- marcasite-type ruthenium diarsenide, (001)-plane biaxial strain: +1%: r2SCAN meta-GGA (remark: doubtful) directionally averaged hole effective mass (harmonic mean) 0.300 mₑ
- LuNbN2Br2, sheet: HSE06 hybrid DFT (remark: doubtful) valence band maximum below the vacuum level 7.48 eV
- W3Al in Immm, +3.6% uniaxial strain along [001]: EAM (force field) energy difference ΔE with respect to the unstrained lattice 18.54 meV atom⁻¹, σ (uniaxial, tension positive) 10.14 GPa
- ordered Sn0.25Ge0.5Si0.25 in No. 8, [100] axis strained uniaxially by +1.5%: PET-OMat-S (machine-learned potential) atomic volume 26.1 Å^3/atom